Computed values

r²SCAN on HSE06 geometries run on 4H-SiC, point defect Ag_Si, 4H polytype, charge -1, spin 1, on the hexagonal site of Si, about C3v symmetry, nucleus: C with 3 Si at 1.80 to 1.81 Å and 1 Ag at 2.13 Å, 3.53 Å from the atom with the most spin (remark: in a test radical the isotropic part was over 25% off the all-electron value) finished: isotropic ¹³C hyperfine coupling a = -2.19 MHz, axial ¹³C hyperfine coupling b (A∥ = a + 2b) = -0.76 MHz